Calculated properties

With GGA-PBEsol, we obtain for TiSiC2 [P6_3mc] (remark: without LO-TO splitting) a highest zone-center phonon frequency of 797 cm-1. With r²SCAN, we obtain for B2 AgCd (biaxial ε∥ = +1.5%, (001) plane) (remark: without LO-TO splitting) a highest zone-center phonon frequency of 132 cm-1. Calculations on NbCu2 [P6/mmm] with MACE-MPA-0 (machine-learned potential) (remark: without LO-TO splitting) yield a highest zone-center phonon frequency of 226 cm-1. Calculations on Ti2MoGe2 [P4/mbm] with PET-OMAD-S (machine-learned potential) (remark: without LO-TO splitting) yield a highest zone-center phonon frequency of 340 cm-1. With rVV10, we obtain for CH7P7Se4 [Pc] (remark: without LO-TO splitting) a highest zone-center phonon frequency of 2333 cm-1. With EAM (force field), we obtain for Ag3Cu4 [I4/mmm] (remark: doubtful: it relaxed to a cell whose proportions differ from the given one's by over 8%; without LO-TO splitting) a highest zone-center phonon frequency of 243 cm-1. Calculations on C3H12GaN [R3m] with vdW-DF3-opt1 (remark: without LO-TO splitting) yield a highest zone-center phonon frequency of 3030 cm-1. With r²SCAN, we obtain for FePdPtAu5 [Pmm2] (remark: not the ground state; without LO-TO splitting) a highest zone-center phonon frequency of 179 cm-1. With MACE-MPA-0 (machine-learned potential), we obtain for Na4SnP2 [R-3m] (remark: without LO-TO splitting) a highest zone-center phonon frequency of 314 cm-1. Calculations on I3F [Cmc2_1] with PET-MAD-S 1.6+D3(BJ) (machine-learned potential) (remark: without LO-TO splitting) yield a highest zone-center phonon frequency of 405 cm-1. Calculations on PbHg3S2Se2 [Fmm2] with r²SCAN (remark: without LO-TO splitting) yield a highest zone-center phonon frequency of 253 cm-1. Calculations on Pd8Al [I4/mmm] with GGA-PBEsol (remark: without LO-TO splitting) yield a highest zone-center phonon frequency of 238 cm-1.